DFT results

When cubic Sc3Al (Pm-3m) (at the lattice parameters of Sc3Sn) is calculated with r2SCAN, the DOS within ~0.2 eV of EF is 1.523 states/eV per atom, the avg. Fermi velocity vF is 2.289 10⁵ m/s, the isotropic shear modulus μ (Hill approximation) is 39.26 GPa, the Hill-averaged Young's modulus is 94.49 GPa, the C11 is 91.05 GPa and the C12 is 34.10 GPa.

When Mg3CdZn2S6 (Cm) is calculated with PET-MAD-S 1.6 (machine-learned potential), the formation energy is -1.31 eV per atom.

We ran optB88-vdW on monoclinic Na2SnSeTe (P21/m) (remark: doubtful: it includes the strain energy of another functional's geometry) and found that its formation energy is -0.77 eV per atom.

We ran r2SCAN on monoclinic Ba6Se4S (C2/m) and found that its average volume per atom is 39.2 Å^3/atom.

We ran DSH on tetragonal Rb2MgMnF6 (P4/mmm) ((001) biaxial strain, ε = +1.5%) (remark: not the ground state) and found that its maximum local spin moment is 4.725 μB.

We ran LDA on cubic Ni3Si (Fm-3m) and found that its average volume per atom is 10.1 Å^3/atom.

We ran HSE03+SOC on triclinic C8H9BrN2O3 (P-1) and found that its calculated smallest direct gap is 4.155 eV.

When cubic Cs3YF6 (Fm-3m) is calculated with mTASK (remark: doubtful), the directionally averaged hole effective mass (harmonic mean) is 1.419 m₀.